1. Cs3Ag2NiCl9 (P-3m1): HSE06 calculated energy gap 0.00 eV
2. TaCrSi (Pnma, orthorhombic): r²SCAN total magnetic moment per atom 0.00 μ_B/atom
3. LaYPd4Sn2 (P-6m2, hexagonal): r²SCAN volume-normalised absorption cross-section of a small spherical particle in water over 400–700 nm 23 μm²/μm³, volume-normalised absorption cross-section of a small spherical particle in water over 700–1350 nm 7.5 μm²/μm³
4. Li7Nb8O24 (P1): r²SCAN second-order elastic constant C24 -2.0 GPa, second-order elastic constant C25 -2.5 GPa, second-order elastic constant C26 -4.8 GPa, second-order elastic constant C34 -3.9 GPa, second-order elastic constant C35 1.7 GPa, second-order elastic constant C36 5.7 GPa
5. Mg2IrGe2 (P4/mbm, tetragonal): r²SCAN density of states at the Fermi energy including spin-orbit interaction 0.15 per eV per atom
6. Ca2Pt3Sn (R-3m, rhombohedral): r²SCAN imaginary dielectric function ε2 (interband only) at 0.5 eV 80, imaginary dielectric function ε2 (interband only) at 0.75 eV 56, imaginary dielectric function ε2 (interband only) at 1 eV 34, imaginary dielectric function ε2 (interband only) at 1.25 eV 22, imaginary dielectric function ε2 (interband only) at 1.5 eV 21, imaginary dielectric function ε2 (interband only) at 2 eV 14
7. Sc10Ge3Si3 (P-62m): r²SCAN volume-normalised absorption cross-section of a small spherical particle in water over 400–700 nm 15 μm²/μm³, volume-normalised absorption cross-section of a small spherical particle in water over 700–1350 nm 4.4 μm²/μm³
8. Zn2InGa2 (I4/mmm): r²SCAN density of states at the Fermi level 0.28 per eV per atom
9. CoRhGa2 (Fm-3m, cubic): r²SCAN mean atomic volume 12.8 Å^3/atom
10. ZnAl6 (Cmcm, orthorhombic): r²SCAN mean atomic volume 16.4 Å^3/atom
11. Sr3IrCu (Pmmn): r²SCAN reflectance at 450 nm 43 %, reflectance at 550 nm 45 %, reflectance at 633 nm 45 %, reflectance at 650 nm 45 %
12. V3Ge (P4/mmm, tetragonal): r²SCAN ε′(633 nm) 2.6, optical dielectric constant (imaginary part, 633 nm) 32
13. LaNi3In6 (Pmmn, orthorhombic): r²SCAN La 5d partial density of states at the Fermi level per eV per La atom 0.64, La 4f partial density of states at the Fermi level per eV per La atom 0.092, Ni 3d partial density of states at the Fermi level per eV per Ni atom 0.48, In 5s partial density of states at the Fermi level per eV per In atom 0.051, In 5p partial density of states at the Fermi level per eV per In atom 0.25
14. CaMg4Ag (Pmma): r²SCAN ΔHf -0.13 eV per atom
15. Cs4UO2(CO3)3 (C2/c, monoclinic): r²SCAN bandgap (r2SCAN, SOC not included) 2.51 eV
16. Gd2Pd3PtSn2 (P3m1): r²SCAN 5d orbital population per Pt atom (occupied states) 9.0, normalized first moment of the occupied Pt 5d projected density of states about EF -3.44 eV, 5s orbital population per Sn atom (occupied states) 1.4, normalized first moment of the occupied Sn 5s projected density of states about EF -7.94 eV, 5p orbital population per Sn atom (occupied states) 2.8, normalized first moment of the occupied Sn 5p projected density of states about EF -3.10 eV